Ba₄SeSH₄ (space group No. 65) by HSE06 -> mean separation ⟨d⟩ between sulfur and its 8 closest neighbors 3.446 Å